Simulation summary

Q: What does r2SCAN+rVV10 give for cubic FeNi3(100) on cubic MnS(100)?
A: The minimum interfacial distance is 2.46 Å and the potential step due to the interface dipole is 1.14 eV.

Q: What does r2SCAN+rVV10 with HSE06 band edges give for trigonal HfSe2(0001) covered by tetragonal AlInAs2(100) [zincblende (110)]?
A: The valence band step from HfSe2 to AlInAs2 is 0.44 eV and the conduction band step from HfSe2 to AlInAs2 is 0.84 eV.

Task: estimate the r2SCAN+rVV10 result for W(100) [Pm-3n] on cubic AlP(110).
Answer: minimum interfacial distance 2.42 Å and potential step due to the interface dipole 0.45 eV

Q: What does r2SCAN+rVV10 with HSE06 band edges give for orthorhombic ZrGeTe4(010) covered by cubic InSb(110)?
A: The valence band step from ZrGeTe4 to InSb is -0.43 eV and the conduction band step from ZrGeTe4 to InSb is -0.98 eV.